Formula & Symmetry & Case & Method & Remark & Result \\
\hline
added K atom in a-TeO2 & - & charge +1, mean over cells' lowest sites & r2SCAN & a learned potential made the glass & Bader partial charge of potassium 0.85 e; M_tot 0.0 Bohr magnetons \\
RuSi & Pm-3m & vacancy-assisted potassium migration, on Si's site, paired with a vacancy of Si & r2SCAN & - & q_Bader(K) at the transition state 0.49 e; m_K at the TS 0 Bohr magnetons; relaxation volume at the saddle point 11.5 Å3; shortest K–Ru separation in the transition-state geometry 2.65 angstrom; shortest K–Si separation in the transition-state geometry 2.93 angstrom \\
TiSi2 & Fddd & vacancy-assisted potassium migration, on Si's site, paired with a vacancy of Si, axes a < b < c & r2SCAN & - & Bader charge of K in the lowest-energy configuration 0.50 e; K magnetic moment in the lowest-energy configuration 0 Bohr magnetons; ground-state relaxation volume 12.1 Å3; shortest K-Ti distance in the lowest-energy state 2.50 angstrom; shortest K-Si distance in the lowest-energy state 2.82 angstrom \\
AlIr & Pm-3m & vacancy-assisted potassium migration, on Ir's site, paired with a vacancy of Ir & r2SCAN & - & q_Bader(K) at the transition state 0.43 e; m_K at the TS 0 Bohr magnetons; relaxation volume at the saddle point 15.1 Å3; shortest K–Al separation in the transition-state geometry 2.61 angstrom; shortest K–Ir separation in the transition-state geometry 2.99 angstrom \\